First-principles data

kotulskite (PdTe) in P63/mmc, Bi substituting for Te, 1 in 16 by DFT-LDA → density of states within about 0.4 eV of the Fermi level 0.506 states/eV per atom
orthorhombic Ag₃GeS₄ in Pmn2₁, no. 31 by GAM → density of states within about 0.4 eV of the Fermi level 0.652 states/eV per atom